Calculated properties

Compound & Space group & Case & Method & Remark & Result \\
\hline
TiPdPb & F$\bar{4}$3m, no. 216 & - & r²SCAN & - & hole effective mass m$_h$* harmonically averaged over directions 0.794 m₀; polycrystalline shear modulus in the Voigt-Reuss-Hill approximation 40.83 GPa; VRH-averaged elastic modulus E 109.9 GPa; C11 161.7 GPa; C12 97.72 GPa \\
C$_6$H$_{10}$S$_2$ & P2$_1$/c, no. 14 & (001)-plane biaxial strain: +1.5% & rVV10 & - & hole effective mass m$_h$* harmonically averaged over directions 1.490 m₀; strain energy 0.224 meV/atom; mean biaxial stress (tension positive) 0.248 GPa \\
CaNaAuGeS$_4$ & C2, no. 5 & (010)-plane biaxial strain: -1.5% & r²SCAN & - & hole effective mass m$_h$* harmonically averaged over directions 0.903 m₀; strain energy 2.873 meV/atom; mean biaxial stress (tension positive) -1.295 GPa \\
NaAlSiS$_4$ & I$\bar{4}$, no. 82 & constrained to the AgAlSiS$_4$ lattice & PBEsol+D3(BJ) & doubtful & hole effective mass m$_h$* harmonically averaged over directions 1.801 m₀ \\
CaS$_2$C$_2$O$_6$H$_6$ & R$\bar{3}$, no. 148 & - & r2SCAN+D3(BJ) & doubtful & hole effective mass m$_h$* harmonically averaged over directions 7.144 m₀ \\
YScGaN$_3$ & Imm2, no. 44 & - & r2SCAN+rVV10 & - & hole effective mass m$_h$* harmonically averaged over directions 0.495 m₀ \\
FeNiHf2O6 & R3 & - & SCAN+rVV10 & doubtful & hole effective mass m$_h$* harmonically averaged over directions 4.861 m₀ \\
cubic strontium titanium oxide & Pm$\bar{3}$m, no. 221 & +1.5% [001]/[110] shear strain & vdW-DF-C09 & - & hole effective mass m$_h$* harmonically averaged over directions 1.113 m₀; strain energy 1.021 meV/atom; τ 1.829 GPa \\
Ba2AlGaSn2H2 & P3m1 & +1.5% uniaxial strain along [0001] & GLLB-SC & - & hole effective mass m$_h$* harmonically averaged over directions 0.103 m₀ \\
pyrite platinum pernitride & - & (001)-plane biaxial strain: +1.6% & WC & - & hole effective mass m$_h$* harmonically averaged over directions 0.238 m₀ \\
NaCaLuH$_6$ & P$\bar{6}$, no. 174 & (11$\bar{2}$0)-plane biaxial strain: +0.8% & GGA-PBEsol & doubtful & hole effective mass m$_h$* harmonically averaged over directions 1.282 m₀ \\
YBO$_2$Se & Cmc2$_1$, no. 36 & uniaxially strained by -1.2% along [010] & GGA-PBEsol & doubtful & hole effective mass m$_h$* harmonically averaged over directions 0.675 m₀ \\
C$_{12}$H$_{16}$CdN$_2$O$_8$ & C2/m, no. 12 & under 3 GPa & rVV10 & - & hole effective mass m$_h$* harmonically averaged over directions 2.779 m₀ \\
C12H12Cl4N2Ni & P-1 & - & r2SCAN+D3(BJ) & doubtful & hole effective mass m$_h$* harmonically averaged over directions 4.064 m₀ \\
K$_5$AgO$_2$Se & P4/mmm, no. 123 & uniaxially strained by -1% along [001] & DFT-LDA & doubtful & hole effective mass m$_h$* harmonically averaged over directions 2.018 m₀ \\
MgGeAs2 & I-42d & -1.2% biaxial strain in the (100) plane & GGA-PBEsol & - & hole effective mass m$_h$* harmonically averaged over directions 0.138 m₀; strain energy 1.763 meV/atom; mean biaxial stress (tension positive) -0.937 GPa \\
ordered LiGaS$_{1.5}$Te$_{0.5}$ & C2, no. 5 & - & DFT-LDA & - & hole effective mass m$_h$* harmonically averaged over directions 0.520 m₀ \\
Ga$_2$Al$_2$NP$_3$ & Cm, no. 8 & (100)-plane biaxial strain: +2% & DFT-LDA & - & hole effective mass m$_h$* harmonically averaged over directions 0.237 m₀ \\
Mg2ZrTiO6 & R3 & +2.4% biaxial strain in the (11-20) plane, other dimensions held & GGA-PBEsol & - & hole effective mass m$_h$* harmonically averaged over directions 1.941 m₀; strain energy 13.16 meV/atom; mean biaxial stress (tension positive) 8.118 GPa \\
Mg2Hg2ZnSe5 & I-4m2 & - & r²SCAN & - & hole effective mass m$_h$* harmonically averaged over directions 0.312 m₀ \\
Sc$_5$C$_3$N & P6$_3$mc, no. 186 & - & r²SCAN & doubtful: the gap is so narrow that the bands may be inverted & hole effective mass m$_h$* harmonically averaged over directions 1.304 m₀ \\
C$_{14}$H$_{14}$Br$_2$N$_2$OZn & P$\bar{1}$, no. 2 & - & r2SCAN+D3(BJ)-ATM & doubtful & hole effective mass m$_h$* harmonically averaged over directions 2.395 m₀ \\
Tl$_2$SnCl$_6$ (thallium hexachlorostannate) & Fm$\bar{3}$m, no. 225 & (001)-plane biaxial strain: +1.5% & MS2 & doubtful & hole effective mass m$_h$* harmonically averaged over directions 1.630 m₀ \\
C14H9I & Pnma & at 6 GPa & r2SCAN+D3(BJ) & doubtful & hole effective mass m$_h$* harmonically averaged over directions 1.539 m₀ \\
C$_6$Cl$_2$N$_2$S$_4$ & P2$_1$/c, no. 14 & (001)-plane biaxial strain: +2.4% & DFT-LDA & - & hole effective mass m$_h$* harmonically averaged over directions 3.523 m₀ \\
InGeTe$_3$ & R$\bar{3}$, no. 148 & - & rev-vdW-DF2 & doubtful: the gap is so narrow that the bands may be inverted & hole effective mass m$_h$* harmonically averaged over directions 0.343 m₀ \\
Tl$_2$CdSiS$_4$ & I$\bar{4}$2m, no. 121 & constrained to the Tl$_2$CdGeS$_4$ lattice & TM & - & hole effective mass m$_h$* harmonically averaged over directions 0.746 m₀ \\
Ag5FI4 & I4/mmm & - & r²SCAN & doubtful & hole effective mass m$_h$* harmonically averaged over directions 1.209 m₀ \\
C$_8$H$_7$ClO$_2$Ru & P$\bar{1}$, no. 2 & (001)-plane biaxial strain: +1% & rVV10 & doubtful: the cell isn't fully relaxed & hole effective mass m$_h$* harmonically averaged over directions 7.719 m₀; strain energy 0.131 meV/atom; mean biaxial stress (tension positive) 0.229 GPa \\
InB$_3$N$_4$ & Amm2, no. 38 & - & GGA-PBEsol & - & hole effective mass m$_h$* harmonically averaged over directions 0.588 m₀ \\
CO2 & Pbcn & - & vdW-DF2 & doubtful & hole effective mass m$_h$* harmonically averaged over directions 3.107 m₀ \\
C$_2$H$_6$Hg & P2$_1$/c, no. 14 & under 1 GPa & DFT-LDA & doubtful & hole effective mass m$_h$* harmonically averaged over directions 2.631 m₀ \\